r²SCAN run on amorphous multicomponent oxide with In, Ga and Zn cations in a mole ratio of 5:1:3, O atom (bonded to 2 In and 2 Zn; 2.55 Å from the defect) at interstitial H (charge -1; as H on metal; nearest metals In at 1.8 Å, In at 1.9 Å, Zn at 2.8 Å, Ga at 2.9 Å and Zn at 3.2 Å) (remark: not checked against measurements; a learned potential made the glass; usually not the lowest form at this charge; without the cell's charged background, about 0.2 eV higher per unit of positive charge; with the core hole its sign may differ) finished: initial-state O 1s core-level binding energy shift relative to the O average in the defect-free film = 0.21 eV, initial-state contribution to the O 1s binding energy shift, referenced to the same atom with no defect present = -0.01 eV
ωB97X-D3(BJ) run on WOCl4 + H2S → W(OH)(SH)Cl4 addition transition state in the gas phase, singlet-state reaction finished: magnitude of the imaginary vibrational frequency = 1297 1/cm, sum of Hirshfeld atomic charges Σq over the fragment from reactant 1 = -0.06 e